Simulation summary

Task: estimate the r²SCAN+rVV10 with HSE06 band edges result for P on the S site (P$_{S}$) in tetragonal BaS$_{3}$ (P$\bar{4}$2$_{1}$m, No. 113) (Wyckoff 2c, x = 0, y = 0.5, z = 0.21).
Answer: ZPL energy for electron capture by the 0 charge state 1.42 eV, lattice relaxation energy for electron capture by the 0 charge state 0.51 eV, average phonon energy for electron capture in charge state 0 32 meV, S (Huang–Rhys, lower bound) for e⁻ capture at q = 0 15.7, classical nonradiative multiphonon (NMP) barrier for electron capture in charge state 0 0.41 eV and peak emission energy E$_{em}$ for electron capture at charge 0 (if radiative) 0.91 eV

Q: What does r²SCAN with HSE06 band edges give for a Ti-on-Sr antisite (Ti$_{Sr}$) in monoclinic SrTiSiO$_{5}$ (C2/c, No. 15) (remark: further charges may be stable)?
A: The E$_{ZPL}$ (hole capture, initial charge +1) is 2.83 eV, the relaxation energy for hole capture in charge state +1 is 1.26 eV, the average phonon energy for hole capture in charge state +1 is 60 meV, the classical activation energy for non-radiative capture of a hole by the defect with charge +1 is 0.48 eV, the emission peak energy for radiative hole capture in charge state +1 is 1.56 eV and the spectral width of the emission at room temperature (h⁺ capture, initial q = +1) is 0.72 eV.

Q: What does r²SCAN+rVV10 with HSE06 band edges give for N on S's site in InGaS3 (Cmc21) (site 4a at 0 0.28 0.24)?
A: The ZPL energy for electron capture by the 0 charge state is 1.96 eV, the lattice relaxation energy for electron capture by the 0 charge state is 0.41 eV, the average phonon energy for electron capture in charge state 0 is 31 meV, the S (Huang–Rhys, lower bound) for e⁻ capture at q = 0 is 13.0, the classical nonradiative multiphonon (NMP) barrier for electron capture in charge state 0 is 1.48 eV and the peak emission energy E$_{em}$ for electron capture at charge 0 (if radiative) is 1.55 eV.

Q: What does r²SCAN with HSE06 band edges give for a Fe interstitial defect (Fe$_{i}$) in 4H-SiC (P6$_{3}$mc, No. 186)?
A: The E$_{ZPL}$ (hole capture, initial charge 0) is 1.69 eV, the relaxation energy for hole capture in charge state 0 is 0.45 eV, the emission peak energy for radiative hole capture in charge state 0 is 1.24 eV and the spectral width of the emission at room temperature (h⁺ capture, initial q = 0) is 0.46 eV.